Calculations on the splitting of adsorbed SiHN(C(CH<sub>3</sub>)(NCH<sub>3</sub>))(CH<sub>3</sub>) into surface-bound SiH and N,N'-dimethylacetamidinate fragments on the (0001) face of ruthenium (Me-amd: N,N'-dimethylacetamidinate) with rev-vdW-DF2 yield a TS N···Si distance (bond cleavage) of 2.56 angstrom, an absolute value of the transition-state imaginary frequency, frozen slab of 71 1/cm, a q<sub>ads</sub>(TS), net Bader charge of 0.12 e and a ZPE(TS) − ZPE(reactant state) of -0.01 eV. With rev-vdW-DF2, we obtain for the reaction SiClN(CH3)2* → N(CH3)2* + SiCl* on Ni/Si-terminated NiSi(111) (remark: the saddle has no imaginary mode on a rigid slab; the barrier may be too low, as DFT didn't follow the whole path) a TS N···Si distance (bond cleavage) of 3.31 angstrom, a q<sub>ads</sub>(TS), net Bader charge of -0.81 e and a ZPE(TS) − ZPE(reactant state) of -0.03 eV. Calculations on the fragmentation of surface-bound SiBr<sub>2</sub>N(CH<sub>3</sub>)<sub>2</sub> into N(CH<sub>3</sub>)<sub>2</sub> and SiBr<sub>2</sub> adsorbates on ZrSi<sub>2</sub>(021) (Si as the terminating layer, unit cell edges c < a < b) with rev-vdW-DF2 yield a TS N···Si distance (bond cleavage) of 2.73 angstrom, an absolute value of the transition-state imaginary frequency, frozen slab of 147 1/cm, a q<sub>ads</sub>(TS), net Bader charge of -0.92 e and a ZPE(TS) − ZPE(reactant state) of -0.04 eV. With rev-vdW-DF2, we obtain for decomposition of surface-bound SiN to N* and Si* on Si-terminated NiSi<sub>2</sub> (111) (remark: the surface itself rearranges) a TS N···Si distance (bond cleavage) of 2.36 angstrom, an absolute value of the transition-state imaginary frequency, frozen slab of 127 1/cm, a q<sub>ads</sub>(TS), net Bader charge of -1.51 e and a ZPE(TS) − ZPE(reactant state) of -0.02 eV.